hybrid DFT (HSE06) run on LaScGeO5 (space group C2/c, No. 15) finished: calculated E_gap = 5.68 eV
PET-MAD-S 1.6 (machine-learned potential) run on V2S3 (space group R-3c, No. 167), at 4 GPa finished: min. optical phonon freq. at Γ (imag. as negative) = 161.6 cm⁻¹
r2SCAN+D3(BJ) run on Bi3SbSe6 (space group R3m) finished: volume = 28.5 A^3/atom
HSE06+D3(BJ) run on In5GaSe3S3 (space group P3m1, No. 156) finished: volume = 25.9 A^3/atom